Simulation summary

Compound	Symmetry	System	Method	Remark	Result
ZnInSbSe	R3m	-	rMS-RPBEl	-	near-Fermi-level density of states (DOS, window half-width ≈ 0.2 eV) 0.037 states/eV per atom
La4Ir3Zn	Pmm2	+4.5% uniaxial strain along [100]	r2SCAN meta-GGA	-	near-Fermi-level density of states (DOS, window half-width ≈ 0.2 eV) 0.652 states/eV per atom; energy difference ΔE with respect to the unstrained lattice 9.026 meV atom⁻¹; uniaxial normal stress (compression negative) 2.593 GPa
CPb2Si	R3m	-	HSE06 hybrid DFT	-	near-Fermi-level density of states (DOS, window half-width ≈ 0.2 eV) 0.228 states/eV per atom
Ti8Ge	I4/mmm	-	GGA-PBEsol	-	near-Fermi-level density of states (DOS, window half-width ≈ 0.2 eV) 1.190 states/eV per atom
Co4MoPt	F-43m	-	GGA-PBEsol	-	near-Fermi-level density of states (DOS, window half-width ≈ 0.2 eV) 1.546 states/eV per atom; spin polarization around the Fermi energy -57.05 %; Voigt–Reuss–Hill shear modulus 128.3 GPa; aggregate Young's modulus Y (VRH) 330.6 GPa; stiffness matrix element C11 427.6 GPa; stiffness matrix element C12 177.3 GPa
C2GaNb4P	P-6m2	at p = 1.5 GPa	LDA+SOC	-	near-Fermi-level density of states (DOS, window half-width ≈ 0.2 eV) 0.374 states/eV per atom
dimolybdenum phosphide	I4/mcm	at the lattice parameters of Mo2B	SG4	-	near-Fermi-level density of states (DOS, window half-width ≈ 0.2 eV) 0.590 states/eV per atom
molybdenum(IV) telluride	-	2D slab	mBEEF	-	near-Fermi-level density of states (DOS, window half-width ≈ 0.2 eV) 0.159 states/eV per atom
GePd2	P63/mmc	at the lattice parameters of Pd2Sn	AM05	-	near-Fermi-level density of states (DOS, window half-width ≈ 0.2 eV) 0.625 states/eV per atom
In3P2Sb	I4/mmm	-	r2SCAN meta-GGA	-	near-Fermi-level density of states (DOS, window half-width ≈ 0.2 eV) 0.494 states/eV per atom
WGe2	P6222	-	SCAN	-	near-Fermi-level density of states (DOS, window half-width ≈ 0.2 eV) 0.195 states/eV per atom
Cr3Si-type PtV3	-	+1% isotropic strain within the (001) plane	r2SCAN meta-GGA	-	near-Fermi-level density of states (DOS, window half-width ≈ 0.2 eV) 1.385 states/eV per atom; energy difference ΔE with respect to the unstrained lattice 3.901 meV atom⁻¹; ⟨σ_∥⟩ (tension positive) 4.653 GPa
Zr3Nb2C4	C2/m	on the lattice of Ti3Nb2C4	GGA-PBEsol	-	near-Fermi-level density of states (DOS, window half-width ≈ 0.2 eV) 0.321 states/eV per atom
HfMgNi4	F-43m	-2.4% isotropic strain within the (001) plane	GGA-PBEsol	-	near-Fermi-level density of states (DOS, window half-width ≈ 0.2 eV) 0.664 states/eV per atom; energy difference ΔE with respect to the unstrained lattice 12.73 meV atom⁻¹; ⟨σ_∥⟩ (tension positive) -6.621 GPa
Au6InSn2	C2/m	+1.5% shear strain between [100] and [010]	BEEF-vdW	-	near-Fermi-level density of states (DOS, window half-width ≈ 0.2 eV) 0.350 states/eV per atom
AlCo2Nd2	Immm	at p = 5 GPa	SOGGA	doubtful: the average over energy may be far from the value at the Fermi level itself, and can even change the other way	near-Fermi-level density of states (DOS, window half-width ≈ 0.2 eV) 2.902 states/eV per atom